the (100) tetragonal PtV7 surface in #139 (thickness t = 6.3 Å) was studied in r2SCAN+SOC, where its work function Φ equals 4.76 eV.
the (010) orthorhombic Cu2GeSe3 surface in #36 (thickness t = 10.1 Å) was studied in PBEsol+D3(BJ), where its calculated direct gap E_g,dir equals 0.503 eV. In experiments on bulk Cu2GeSe3 (Imm2), the band gap is 0.78 eV (direct).
A neutral silicon monovacancy (site 2 of 2) in monoclinic ZnMgSiO4 in #8 (pure-element reservoirs, 28-atom supercell) was studied in DFT-PBEsol, where its E_f equals 12.50 eV.
Within PET-OMat-S+D3(BJ) (machine-learned potential), monoclinic CuScSSe in #12 is found to have an atomic volume of 18.7 Å3/atom.
Within WC, the (010) surface of AlBiS2 in P2/c (10.5 Å film) is found to have a calculated bandgap of 0.00 eV.
Within r2SCAN+SOC, a neutral Pd vacancy (site 1 of 3) in Ca2Pd4CuAs3 in P-4m2 (30-atom cell, from the pure elements) (remark: doubtful: it includes the strain energy of another functional's geometry) is found to have an E_f of 1.03 eV.
Cd4ZnHgSe5Te in Cm was studied in DFT-PBEsol, where its energy of mixing ΔE_mix (reference states: Cd4Zn2Se5Te and Cd4Hg2Se5Te, both in space group Cm) equals 4.640 meV atom⁻¹.
Within HSE12, the (010) monoclinic Y2Ba2O5 surface in #12 (thickness t = 8.5 Å) is found to have a calculated direct gap E_g,dir of 3.710 eV.
Within DFT-PBEsol, Zr2MoSi6 in C222 (remark: without LO-TO splitting) is found to have a top zone-centre optical mode of 400 cm-1.
Within rVV10, silicon-site vanadium in monoclinic SiS2 in #14 (1 out of 12) is found to have a total spin moment per cell of 1 μB and a largest local magnetic moment (spin contribution) of 0.884 μB.
triclinic VSe2N3Cl2 in #2 was studied in optB88-vdW, where its calculated bandgap equals 0.71 eV.
Within r2SCAN+D3(BJ), a 2D sheet of monoclinic Sn3GeSSe7 in #8 (1L) is found to have a calculated direct gap E_g,dir of 0.874 eV.